| Compound | Space group | Case | Functional | Remark | Result |
|---|---|---|---|---|---|
| one Sr atom on suspended single-layer 1H-MoSe$_{2}$ with one O substituting for Se on the upper side | - | - | rev-vdW-DF2 on r2SCAN+rVV10 geometries | not checked against measurements; assumes that the spin changes freely | permeation barrier through the sheet from the upper side, relative to the adsorption site where the atom lands 5.15 eV; E$_{a}$ for penetration of the sheet from below, from the landing site 4.22 eV |
| Ga7AlAs8 | F-43m | Ni on Ga's site, an ordered alloy, on the 4a site with 4 As neighbours at a mean 2.46 Å | HSE06 | a charge may not be stable; this method missed its lab check | lowest stable charge state -2 e |
| amorphous In-Ga-Zn oxide (In:Ga:Zn = 1:2:1) | - | In atom (bonded to 5 O; 2.85 Å from the defect) at an O vacancy (charge 0; the missing O was bonded to 1 In and 2 Ga; nearest metals Ga at 1.6 Å, Ga at 1.6 Å, In at 2.9 Å, Ga at 3.1 Å and Zn at 3.1 Å) | r²SCAN | not checked against measurements; a learned potential made the glass; with the core hole its sign may differ | initial-state In 1s core-level binding energy shift relative to the In average in the defect-free film -0.34 eV; initial-state chemical shift of the In 1s XPS binding energy from the same atom's defect-free value -0.02 eV |
| N diffusion along the coincidence interface of Mo(001) with TiN(001) | - | 8:9 coincidence cell, rotation angle 45°, TiN strained by -0.7% and -0.7% | r²SCAN | this method missed its lab check; an idealized interface | activation energy for migration of interstitial N along [010] 1.28 eV; activation energy for migration of interstitial N along [-100] 1.28 eV |
| hydroxylated α-quartz SiO$_{2}$(10-10) with 7.6 vicinal silanols nm⁻² | - | etch step (*O)3Si(OH) + HF(g) → (*O)2SiF(OH) + *OH (HF breaking the Si-O back bond, with a neighbouring group of the surface as the proton's relay), A$_{cell}$ = 1.31 nm² | rev-vdW-DF2//r2SCAN+rVV10 | not checked against measurements | adsorption energy E$_{ads}$ before reaction (negative = exothermic) -0.63 eV; ΔE (separated reactants → product) -0.08 eV; relative energy of the product at the best site found (separated reactants as zero) -0.36 eV |
| O$_{2}$/TaC(100) adsorption system with a bare substrate | - | 0.78 intact molecules per nm² | r2SCAN+rVV10 | at best metastable, as a reacted form is lower in r2SCAN+rVV10 | adsorption-induced deformation energy of the surface 1.18 eV; adsorbate deformation energy 1.25 eV; interaction term of the adsorption energy, with adsorbate and surface in their deformed geometries -5.40 eV; E$_{ads}$,nl (nonlocal dispersion part of the adsorption energy) -0.14 eV; adsorption-induced change in zero-point energy 0.06 eV; ω$_{max}$ of the adsorbate (harmonic) 806 cm^-1 |
| MgO(100) at zero adsorbate coverage | - | top Mg atom (originally bonded to 5 O) carrying 2 dmae (the surface has 2 H on its O atoms; dmae = 2-dimethylaminoethoxide), 1.41 nm² slab cell | r2SCAN+rVV10 | a state may be metastable; crowded by its periodic images | Mg Bader charge 1.74 e; total ligand charge by Bader partitioning -1.79 e; outward displacement of the Mg atom 1.09 Å; bond length from the Mg atom to its nearest bonded surface atom 1.96 Å; number of bonds still linking the Mg atom to the surface 2 |
| monoclinic zirconium oxide | #14 | point defect $\mathrm{Os_{Zr}}$, charge +1, spin 3/2, about C1 symmetry, nucleus: Zr with 7 O at 2.04 to 2.35 Å, 3.38 Å from the atom with the most spin | HSE06 | hardly checked against measurements for such a metal; the isotropic part lacks core polarization | Zr-91 spin-dipolar hyperfine constant A$_{dip}$ (A∥ = A$_{iso}$ + 2A_dip) -0.66 MHz |